Computed values

r²SCAN+rVV10 with HSE06 band edges predicts that P-1 Bi4O7(010) on Fd-3m Si(111) has a valence band offset of the film with respect to the substrate of -0.597 eV and a conduction band offset of the film with respect to the substrate of 0.378 eV.
r²SCAN+rVV10 with HSE06 band edges predicts that Nd₂O₂Se(0001) (P3̄m1) on a MoTe₂(0001) (P6₃/mmc) substrate (remark: 4f levels left out) has a valence band offset of the film with respect to the substrate of 0.151 eV and a conduction band offset of the film with respect to the substrate of 1.93 eV.
r²SCAN+rVV10 with HSE06 band edges gives P42/mnm SnO2(100) on Pnma YF3(111) a valence band offset of the film with respect to the substrate of 1.99 eV and a conduction band offset of the film with respect to the substrate of -5.47 eV.
r²SCAN+rVV10 with HSE06 band edges predicts that BaZrO₃(100) (Pm3̄m) on a GeO₂(100) (P4₂/mnm) substrate, fit 2 has a valence band offset of the film with respect to the substrate of 2.65 eV and a conduction band offset of the film with respect to the substrate of 3.58 eV.